Task: estimate the rev-vdW-DF2 result for MoVSe4 (space group P-6m2, no. 187) (6 GPa).
Answer: magnetic moment 0.1 μ_B/atom